Computed values

- cubic AcAs (No. 225): r²SCAN+rVV10 net moment 0.00 μB/atom
- ReGaGe (I4mm): DFT-r2SCAN net moment 0.00 μB/atom
- La4Pd3Cu (Pmm2): DFT (LDA) net moment 0.00 μB/atom
- Ge2As2O7 (P-1): DFT-HSE06 net moment 0.00 μB/atom
- rhombohedral In2Co3 (No. 166): DFT-r2SCAN (remark: the magnetic order is undecided) net moment 0.91 μB/atom
- Hf2TiC2 (Fddd): r²SCAN+rVV10 net moment 0.00 μB/atom
- monoclinic Mn8La18SiSb36 (No. 5): DFT-r2SCAN net moment 0.00 μB/atom
- orthorhombic Rb2Te2 (No. 55): r²SCAN+rVV10 net moment 0.00 μB/atom